Computed values

InAuZrTe₃(010) surface in P2₁/m, no. 11, 8.1 Å film by DFT (PBEsol) => IP 4.99 eV
Rh₃Sn in I4/mmm, no. 139 by DFT (r2SCAN) => D(E) averaged from about 0.4 eV below to about 0.4 eV above EF 1.042 states/eV per atom
ScPt₂In, (110)-oriented film, about 9 Å thick, with Ga for the outermost In by MS0 => D(E) averaged from about 0.2 eV below to about 0.2 eV above EF 0.397 states/eV per atom
Hg₂PCl₂ in C2/m, no. 12, Ag_Hg (next to 1 Cl and 1 P), 1 in 12 by DFT (r2SCAN) => cell parameter a 8.707 Å, lattice parameter b 7.978 Å, unit cell dimension c 7.716 Å, mean distance between the dopant and its 2 nearest neighbours 2.432 Å, relative change in volume per atom -0.638 %
WMo3Se3Te5 in P3m1, Sb substituting for Se (site 2 of 3), 1 in 9 by rev-vdW-DF2 => calculated E_LUMO − E_HOMO 0.000 eV, calculated largest Eg near the Fermi energy 0.208 eV
Ti2NbRh3 in P4/mmm, (110) surface, 8.2 Å film by DFT (r2SCAN) => D(E) averaged from about 0.2 eV below to about 0.2 eV above EF 0.799 states/eV per atom
MgZn2HgSeTe3 in Pm by hybrid DFT (HSE06) (remark: doubtful) => mh* (harmonic average over directions) 0.436 mₑ
TiSiSb(100) surface in P4/nmm, no. 129, 5.4 Å film by vdW-DF-cx => work function φ 4.14 eV